DFT results

| Formula | Space group | System | Method | Remark | Result |
|---|---|---|---|---|---|
| dolomite-type B2O6SnSr | - | valence-band holes | HSE06 + SOC | - | 600 K Seebeck coefficient when doped to 1e+18 carriers per cubic centimeter 828 uV/K; 600 K Seebeck coefficient when doped to 1e+19 carriers per cubic centimeter 629 uV/K; 600 K Seebeck coefficient when doped to 1e+20 carriers per cubic centimeter 431 uV/K; 600 K Seebeck coefficient when doped to 1e+21 carriers per cubic centimeter 236 uV/K |
| triclinic CdC2O2N2H6I2 | P-1, no. 2 | electrons as charge carriers | HSE06 + SOC | - | 600 K Seebeck coefficient when doped to 1e+18 carriers per cubic centimeter -686 uV/K; 600 K Seebeck coefficient when doped to 1e+19 carriers per cubic centimeter -488 uV/K; 600 K Seebeck coefficient when doped to 1e+20 carriers per cubic centimeter -291 uV/K; 600 K Seebeck coefficient when doped to 1e+21 carriers per cubic centimeter -106 uV/K |
| ZnBeGe2N4 | I-4 | holes | HSE06 + SOC | - | 600 K Seebeck coefficient when doped to 1e+18 carriers per cubic centimeter 709 uV/K; 600 K Seebeck coefficient when doped to 1e+19 carriers per cubic centimeter 511 uV/K; 600 K Seebeck coefficient when doped to 1e+20 carriers per cubic centimeter 318 uV/K; 600 K Seebeck coefficient when doped to 1e+21 carriers per cubic centimeter 155 uV/K |
| orthorhombic ordered In0.5Ga0.5N | Pmc21, no. 26 | electrons as charge carriers | r2SCAN + SOC | - | 600 K Seebeck coefficient when doped to 1e+18 carriers per cubic centimeter -299 uV/K; 600 K Seebeck coefficient when doped to 1e+19 carriers per cubic centimeter -129 uV/K |
| Mg3(BO3)F3 | P63/m | electrons | HSE06 + SOC | - | 600 K Seebeck coefficient when doped to 1e+18 carriers per cubic centimeter -497 uV/K; 600 K Seebeck coefficient when doped to 1e+19 carriers per cubic centimeter -301 uV/K; 600 K Seebeck coefficient when doped to 1e+20 carriers per cubic centimeter -126 uV/K |
| Ba3TiO5 | I4/mcm | electrons | HSE06 + SOC | - | 600 K Seebeck coefficient when doped to 1e+18 carriers per cubic centimeter -701 uV/K; 600 K Seebeck coefficient when doped to 1e+19 carriers per cubic centimeter -504 uV/K; 600 K Seebeck coefficient when doped to 1e+20 carriers per cubic centimeter -309 uV/K; 600 K Seebeck coefficient when doped to 1e+21 carriers per cubic centimeter -125 uV/K |
| CsLaS2 | R-3m | electrons | HSE06 + SOC | - | 600 K Seebeck coefficient when doped to 1e+18 carriers per cubic centimeter -616 uV/K; 600 K Seebeck coefficient when doped to 1e+19 carriers per cubic centimeter -418 uV/K; 600 K Seebeck coefficient when doped to 1e+20 carriers per cubic centimeter -226 uV/K; 600 K Seebeck coefficient when doped to 1e+21 carriers per cubic centimeter -77 uV/K |
| trigonal O6SrWZr | P-31c, no. 163 | electrons as charge carriers | HSE06 + SOC | The electrons are so heavy that they may hop rather than move in bands, which the calculation assumes | 600 K Seebeck coefficient when doped to 1e+18 carriers per cubic centimeter -790 uV/K; 600 K Seebeck coefficient when doped to 1e+19 carriers per cubic centimeter -592 uV/K; 600 K Seebeck coefficient when doped to 1e+20 carriers per cubic centimeter -394 uV/K; 600 K Seebeck coefficient when doped to 1e+21 carriers per cubic centimeter -201 uV/K |
| orthorhombic Ca2MgSb2 | Cmc21, no. 36 | valence-band holes | HSE06 + SOC | - | 600 K Seebeck coefficient when doped to 1e+18 carriers per cubic centimeter 460 uV/K; 600 K Seebeck coefficient when doped to 1e+19 carriers per cubic centimeter 269 uV/K; 600 K Seebeck coefficient when doped to 1e+20 carriers per cubic centimeter 119 uV/K |
| monoclinic Ge4O9Sn | C2, no. 5 | valence-band holes | HSE06 + SOC | - | 600 K Seebeck coefficient when doped to 1e+18 carriers per cubic centimeter 791 uV/K; 600 K Seebeck coefficient when doped to 1e+19 carriers per cubic centimeter 593 uV/K; 600 K Seebeck coefficient when doped to 1e+20 carriers per cubic centimeter 395 uV/K; 600 K Seebeck coefficient when doped to 1e+21 carriers per cubic centimeter 197 uV/K |
| CaP | P-62m | holes | r2SCAN + SOC | The undoped crystal's own electrons and holes change the coefficient by 10 μV/K or more up to 10¹⁸ per cm³ at 600 K and up to 10¹⁹ at 900 K, and the second set's often at heavier doping and lower temperature too. Those values, of which some even have their sign reversed, hang on the gap, and on giving electrons and holes the same relaxation time. r2SCAN usually makes a gap too narrow. HSE06 gives these bands a gap of 0.97 eV | 600 K Seebeck coefficient when doped to 1e+18 carriers per cubic centimeter 488 uV/K; 600 K Seebeck coefficient when doped to 1e+19 carriers per cubic centimeter 365 uV/K; 600 K Seebeck coefficient when doped to 1e+20 carriers per cubic centimeter 182 uV/K; 600 K Seebeck coefficient when doped to 1e+21 carriers per cubic centimeter 58 uV/K |
| rhombohedral AlAuS2 | R-3m, no. 166 | electrons as charge carriers | r2SCAN + SOC | - | 600 K Seebeck coefficient when doped to 1e+18 carriers per cubic centimeter -546 uV/K; 600 K Seebeck coefficient when doped to 1e+19 carriers per cubic centimeter -349 uV/K; 600 K Seebeck coefficient when doped to 1e+20 carriers per cubic centimeter -164 uV/K; 600 K Seebeck coefficient when doped to 1e+21 carriers per cubic centimeter -48 uV/K |
| hexagonal BeLiSb | P63mc, no. 186 | valence-band holes | r2SCAN + SOC | The undoped crystal's own electrons and holes change the coefficient by 10 μV/K or more up to 10¹⁸ per cm³ at 900 K, and the second set's often at heavier doping and lower temperature too. Those values hang on the gap, and on giving electrons and holes the same relaxation time. r2SCAN usually makes a gap too narrow. HSE06 gives these bands a gap of 1.12 eV | 600 K Seebeck coefficient when doped to 1e+18 carriers per cubic centimeter 472 uV/K; 600 K Seebeck coefficient when doped to 1e+19 carriers per cubic centimeter 282 uV/K; 600 K Seebeck coefficient when doped to 1e+20 carriers per cubic centimeter 127 uV/K |
| cubic Mg6O8Sn | Fm-3m, no. 225 | valence-band holes | r2SCAN + SOC | - | 600 K Seebeck coefficient when doped to 1e+18 carriers per cubic centimeter 805 uV/K; 600 K Seebeck coefficient when doped to 1e+19 carriers per cubic centimeter 607 uV/K; 600 K Seebeck coefficient when doped to 1e+20 carriers per cubic centimeter 408 uV/K; 600 K Seebeck coefficient when doped to 1e+21 carriers per cubic centimeter 209 uV/K |
| monoclinic SiO2 (silicon dioxide) | P21/c, no. 14 | electrons as charge carriers | HSE06 + SOC | - | 600 K Seebeck coefficient when doped to 1e+18 carriers per cubic centimeter -502 uV/K; 600 K Seebeck coefficient when doped to 1e+19 carriers per cubic centimeter -306 uV/K; 600 K Seebeck coefficient when doped to 1e+20 carriers per cubic centimeter -130 uV/K |
| cubic zirconium diphosphate | Pa-3, no. 205 | valence-band holes | r2SCAN + SOC | The holes are so heavy that they may hop rather than move in bands, which the calculation assumes | 600 K Seebeck coefficient when doped to 1e+18 carriers per cubic centimeter 820 uV/K; 600 K Seebeck coefficient when doped to 1e+19 carriers per cubic centimeter 621 uV/K; 600 K Seebeck coefficient when doped to 1e+20 carriers per cubic centimeter 423 uV/K; 600 K Seebeck coefficient when doped to 1e+21 carriers per cubic centimeter 223 uV/K |